compound, space group, system, theory, result
GaAl3P4, Pmm2, +0.75% biaxial strain in the (100) plane, SevenNet-0+D3(BJ) (machine-learned potential), average volume per atom 20 A^3/atom
B3CHf2, Imm2, uniaxial strain ε = -2% along [010], r²SCAN, unit cell dimension a 3.062 Å; cell length b 7.020 Å; c-axis lattice parameter 5.286 Å; ρ 11.73 g/cc; average nearest-neighbour interatomic distance 1.982 Å; shortest B nearest-neighbour distance 1.698 Å